crystal	symmetry	functional	result
Ta2CoSi2	C2/m	r²SCAN	EFG tensor eigenvalue V_zz for Co 3.91 ×10²¹ V/m²; electric field gradient asymmetry η at the cobalt nucleus 0.53; Co quadrupolar coupling magnitude 39.7 MHz; highest nuclear quadrupole resonance frequency of cobalt 8.26 MHz
ScZr2	C2/m	r²SCAN	EFG tensor eigenvalue V_zz for Sc 1.55 ×10²¹ V/m²; electric field gradient asymmetry η at the scandium nucleus 0.71; Sc quadrupolar coupling magnitude 8.27 MHz; highest nuclear quadrupole resonance frequency of scandium 1.68 MHz
AcRu2B2	Fddd	r²SCAN	EFG tensor eigenvalue V_zz for Ac -13.2 ×10²¹ V/m²; electric field gradient asymmetry η at the actinium nucleus 0.39; EFG tensor eigenvalue V_zz for Ru 13.4 ×10²¹ V/m²; electric field gradient asymmetry η at the ruthenium nucleus 0.44; Ru quadrupolar coupling magnitude 149 MHz; highest nuclear quadrupole resonance frequency of ruthenium 43.2 MHz
MgNb2Rh3	P4/mmm	r²SCAN	EFG tensor eigenvalue V_zz for Mg -0.04 ×10²¹ V/m²; EFG tensor eigenvalue V_zz for Nb 0.04 ×10²¹ V/m²
CaAuIn4	Cmcm	r²SCAN	EFG tensor eigenvalue V_zz for Ca 1.90 ×10²¹ V/m²; electric field gradient asymmetry η at the calcium nucleus 0.34; Ca quadrupolar coupling magnitude 1.87 MHz; highest nuclear quadrupole resonance frequency of calcium 0.397 MHz
Ba3RhO5	P4/mbm	r²SCAN	EFG tensor eigenvalue V_zz for Rh 12.3 ×10²¹ V/m²; electric field gradient asymmetry η at the rhodium nucleus 0.11
Nb4VIr5	P4/mmm	r²SCAN	EFG tensor eigenvalue V_zz for V 1.88 ×10²¹ V/m²; electric field gradient asymmetry η at the vanadium nucleus 0.56; V quadrupolar coupling magnitude 2.37 MHz; highest nuclear quadrupole resonance frequency of vanadium 0.490 MHz
Y4Ga2O9	Pbcn	r²SCAN	EFG tensor eigenvalue V_zz for Ga -3.99 ×10²¹ V/m²; electric field gradient asymmetry η at the gallium nucleus 0.91; Ga quadrupolar coupling magnitude 16.5 MHz; highest nuclear quadrupole resonance frequency of gallium 9.33 MHz
V4CrRu3	Pmmm	r²SCAN	EFG tensor eigenvalue V_zz for Cr -2.21 ×10²¹ V/m²; electric field gradient asymmetry η at the chromium nucleus 0.02; Cr quadrupolar coupling magnitude 8.01 MHz; highest nuclear quadrupole resonance frequency of chromium 4.01 MHz
YMg2Al5	I4/mmm	r²SCAN	EFG tensor eigenvalue V_zz for Y 1.11 ×10²¹ V/m²; electric field gradient asymmetry η at the yttrium nucleus 0.00; EFG tensor eigenvalue V_zz for Mg -0.02 ×10²¹ V/m²
MgIn2CrF6	I4/mmm	r2SCAN+U	EFG tensor eigenvalue V_zz for Mg 0.65 ×10²¹ V/m²; electric field gradient asymmetry η at the magnesium nucleus 0.00; Mg quadrupolar coupling magnitude 3.14 MHz; highest nuclear quadrupole resonance frequency of magnesium 0.943 MHz; EFG tensor eigenvalue V_zz for In -0.60 ×10²¹ V/m²; electric field gradient asymmetry η at the indium nucleus 0.00
Ba3Rh(CN)3	P63/m	r²SCAN	EFG tensor eigenvalue V_zz for Ba 10.5 ×10²¹ V/m²; electric field gradient asymmetry η at the barium nucleus 0.44; Ba quadrupolar coupling magnitude 59.9 MHz; highest nuclear quadrupole resonance frequency of barium 30.9 MHz; EFG tensor eigenvalue V_zz for Rh 9.01 ×10²¹ V/m²; electric field gradient asymmetry η at the rhodium nucleus 0.00
UGa2	P6/mmm	r²SCAN	EFG tensor eigenvalue V_zz for Ga -0.96 ×10²¹ V/m²; electric field gradient asymmetry η at the gallium nucleus 0.15; Ga quadrupolar coupling magnitude 3.99 MHz; highest nuclear quadrupole resonance frequency of gallium 2.00 MHz
KCeCr2O8	P-3m1	r2SCAN+U	EFG tensor eigenvalue V_zz for K -1.73 ×10²¹ V/m²; electric field gradient asymmetry η at the potassium nucleus 0.00; K quadrupolar coupling magnitude 2.53 MHz; highest nuclear quadrupole resonance frequency of potassium 1.26 MHz; EFG tensor eigenvalue V_zz for Cr -0.91 ×10²¹ V/m²; electric field gradient asymmetry η at the chromium nucleus 0.00
YGa4	Imma	r²SCAN	EFG tensor eigenvalue V_zz for Y 1.05 ×10²¹ V/m²; electric field gradient asymmetry η at the yttrium nucleus 0.03
La2NiIr4Sn3	P-4m2	r²SCAN	EFG tensor eigenvalue V_zz for La 3.69 ×10²¹ V/m²; electric field gradient asymmetry η at the lanthanum nucleus 0.06; La quadrupolar coupling magnitude 18.4 MHz; highest nuclear quadrupole resonance frequency of lanthanum 3.94 MHz; EFG tensor eigenvalue V_zz for Ni -0.36 ×10²¹ V/m²; electric field gradient asymmetry η at the nickel nucleus 0.00
Ni3O2(BO3)	P2/m	r2SCAN+U	EFG tensor eigenvalue V_zz for B 2.76 ×10²¹ V/m²; electric field gradient asymmetry η at the boron nucleus 0.03; B quadrupolar coupling magnitude 2.71 MHz; highest nuclear quadrupole resonance frequency of boron 1.36 MHz
CaY4Se5	I4/m	r²SCAN	EFG tensor eigenvalue V_zz for Ca -0.39 ×10²¹ V/m²; electric field gradient asymmetry η at the calcium nucleus 0.00; Ca quadrupolar coupling magnitude 0.386 MHz; highest nuclear quadrupole resonance frequency of calcium 0.083 MHz
SrPdPtIn	R3m	r²SCAN	EFG tensor eigenvalue V_zz for Sr -7.70 ×10²¹ V/m²; electric field gradient asymmetry η at the strontium nucleus 0.00; Sr quadrupolar coupling magnitude 56.8 MHz; highest nuclear quadrupole resonance frequency of strontium 9.46 MHz; EFG tensor eigenvalue V_zz for Pd 8.15 ×10²¹ V/m²; electric field gradient asymmetry η at the palladium nucleus 0.00
ScMnRuSi2	I-4m2	r²SCAN	EFG tensor eigenvalue V_zz for Si -0.55 ×10²¹ V/m²; electric field gradient asymmetry η at the silicon nucleus 0.72
RbPaOS2	P21/m	r2SCAN+rVV10	EFG tensor eigenvalue V_zz for Rb 3.05 ×10²¹ V/m²; electric field gradient asymmetry η at the rubidium nucleus 0.31; Rb quadrupolar coupling magnitude 9.86 MHz; highest nuclear quadrupole resonance frequency of rubidium 5.01 MHz; EFG tensor eigenvalue V_zz for Pa -16.3 ×10²¹ V/m²; electric field gradient asymmetry η at the protactinium nucleus 0.77
InPu2Br6	P-31m	r2SCAN+U	EFG tensor eigenvalue V_zz for In -0.55 ×10²¹ V/m²; electric field gradient asymmetry η at the indium nucleus 0.15; In quadrupolar coupling magnitude 10.3 MHz; highest nuclear quadrupole resonance frequency of indium 1.72 MHz; EFG tensor eigenvalue V_zz for Br -8.79 ×10²¹ V/m²; electric field gradient asymmetry η at the bromine nucleus 0.40
Rb2TeBr4F2	C2/m	r2SCAN+rVV10	EFG tensor eigenvalue V_zz for Br 35.2 ×10²¹ V/m²; electric field gradient asymmetry η at the bromine nucleus 0.14; Br quadrupolar coupling magnitude 263 MHz; highest nuclear quadrupole resonance frequency of bromine 132 MHz; EFG tensor eigenvalue V_zz for F 10.8 ×10²¹ V/m²; electric field gradient asymmetry η at the fluorine nucleus 0.10
orthorhombic SrPbO3	Pnma	r²SCAN	EFG tensor eigenvalue V_zz for Sr -5.45 ×10²¹ V/m²; electric field gradient asymmetry η at the strontium nucleus 0.01; Sr quadrupolar coupling magnitude 40.2 MHz; highest nuclear quadrupole resonance frequency of strontium 6.70 MHz; EFG tensor eigenvalue V_zz for Pb -3.32 ×10²¹ V/m²; electric field gradient asymmetry η at the lead nucleus 0.95
Sb5Se5S2	C2/m	r2SCAN+rVV10	EFG tensor eigenvalue V_zz for S 7.76 ×10²¹ V/m²; electric field gradient asymmetry η at the sulfur nucleus 0.34; S quadrupolar coupling magnitude 13.0 MHz; highest nuclear quadrupole resonance frequency of sulfur 6.63 MHz
Nd2BC	C2/m	r2SCAN+rVV10	EFG tensor eigenvalue V_zz for B -2.02 ×10²¹ V/m²; electric field gradient asymmetry η at the boron nucleus 0.09; B quadrupolar coupling magnitude 1.99 MHz; highest nuclear quadrupole resonance frequency of boron 0.995 MHz; EFG tensor eigenvalue V_zz for C -2.28 ×10²¹ V/m²; electric field gradient asymmetry η at the carbon nucleus 0.03
C20H20Cl4CuN14	P-1	r2SCAN+rVV10	EFG tensor eigenvalue V_zz for Cu -7.61 ×10²¹ V/m²; electric field gradient asymmetry η at the copper nucleus 0.06; Cu quadrupolar coupling magnitude 40.5 MHz; highest nuclear quadrupole resonance frequency of copper 20.3 MHz
AgBi2Se3Cl	P21/m	r2SCAN+rVV10	EFG tensor eigenvalue V_zz for Ag -1.91 ×10²¹ V/m²; electric field gradient asymmetry η at the silver nucleus 0.76; EFG tensor eigenvalue V_zz for Cl -5.38 ×10²¹ V/m²; electric field gradient asymmetry η at the chlorine nucleus 0.47; Cl quadrupolar coupling magnitude 10.6 MHz; highest nuclear quadrupole resonance frequency of chlorine 5.50 MHz
C17H13F4NOS	P-1	r2SCAN+rVV10	EFG tensor eigenvalue V_zz for O -13.6 ×10²¹ V/m²; electric field gradient asymmetry η at the oxygen nucleus 0.40; O quadrupolar coupling magnitude 8.42 MHz; highest nuclear quadrupole resonance frequency of oxygen 2.45 MHz; EFG tensor eigenvalue V_zz for N -9.23 ×10²¹ V/m²; electric field gradient asymmetry η at the nitrogen nucleus 0.14
CsRb2TlCl4	P2/m	r2SCAN+rVV10	EFG tensor eigenvalue V_zz for Cs -2.05 ×10²¹ V/m²; electric field gradient asymmetry η at the cesium nucleus 0.60; Cs quadrupolar coupling magnitude 0.170 MHz; highest nuclear quadrupole resonance frequency of cesium 0.035 MHz; EFG tensor eigenvalue V_zz for Tl -1.57 ×10²¹ V/m²; electric field gradient asymmetry η at the thallium nucleus 0.89
CdInGaTeSe3	P1	r2SCAN+rVV10	EFG tensor eigenvalue V_zz for Ga 1.84 ×10²¹ V/m²; electric field gradient asymmetry η at the gallium nucleus 0.08; Ga quadrupolar coupling magnitude 7.61 MHz; highest nuclear quadrupole resonance frequency of gallium 3.81 MHz; EFG tensor eigenvalue V_zz for Te -25.5 ×10²¹ V/m²; electric field gradient asymmetry η at the tellurium nucleus 0.58
Ca3Rh2Ga9	Immm	r²SCAN	EFG tensor eigenvalue V_zz for Rh -3.16 ×10²¹ V/m²; electric field gradient asymmetry η at the rhodium nucleus 0.56